crystal, space group, system, theory, remark, result, experimental value
BaMgCu, "P4/nmm, no. 129", -, DFT-LDA, -, DOS within ~0.2 eV of EF 0.769 states/eV per atom, -
CrCo2Ir2ZnGa2, P4mm, -, HSE06 hybrid DFT, doubtful, formation energy per atom -0.26 eV/atom, -
Zn2MoO4, "C2/c, no. 15", -, DFT-LDA, doubtful: the cell may not be fully relaxed, computed energy gap 0.65 eV, -
TiVO3, "Pm-3m, no. 221", -, r2SCAN meta-GGA, not the ground state, lowest optical phonon frequency at Γ (imaginary shown as negative) -175.6 1/cm, -
VFe2Pt2, "C2/m, no. 12", -, r2SCAN meta-GGA, doubtful, net magnetic moment μ 0.90 μB/atom, -
K2MnBr4, "I4/mmm, no. 139", -, DFT (PBEsol), not the ground state, reciprocal of the direction-averaged inverse hole effective mass 0.455 m_e; G_VRH 8.11 GPa; Young's modulus (Voigt–Reuss–Hill average) 21.45 GPa; elastic stiffness c11 37.57 GPa; elastic stiffness c12 8.87 GPa; elastic stiffness c13 12.98 GPa, -
Cu2CdSiTe4, Ama2, +4.5% shear strain between [100] and [010], DFT (PBEsol), -, computed direct band gap 0.206 eV, -
C12H8Br2AuN4, "P-1, no. 2", -, r2SCAN meta-GGA, -, mean atomic volume 13.3 Å³/atom, -
Nb11W, "Cmmm, no. 65", -, r2SCAN meta-GGA, -, "DOS within ~0.4 eV of EF 1.287 states/eV per atom; G_VRH 28.80 GPa; Young's modulus (Voigt–Reuss–Hill average) 82.13 GPa; νH 0.426; speed of sound (longitudinal, polycrystalline) 4.872 km/s; aggregate shear-wave velocity VS 1.753 km/s", -
Tl3WO3F3, "R3, no. 146", -, DFT (PBEsol), -, formation energy per atom -1.90 eV/atom, -
Nb7Mo, "P4/mmm, no. 123", -, PBEsol+DMFT, -, computed energy gap 0.00 eV, -
Cr2TaNbC4, "Imma, no. 74", "Imma chemical order, 46% hetero-pairs", HISS, -, net magnetic moment μ 0.65 μB/atom, -
Co3Cu, "P-6m2, no. 187", -, DFT-LDA, -, net magnetic moment μ 1.13 μB/atom, -
Cd6Cu, "R-3, no. 148", -, r2SCAN+SOC, -, DOS within ~0.2 eV of EF 0.281 states/eV per atom, -
C6H6AlIO2, "P-1, no. 2", -, PBEsol+D3, doubtful, electron band mass 5.41 m_e, -
Mn4N, "Pm-3m, no. 221", under biaxial strain of +3% in the (110) plane, DFT-LDA, -, net magnetic moment μ 0.31 μB/atom, "unstrained Mn4N (ε, Pm-3m): saturation moment per atom 0.234 μB (77 K)"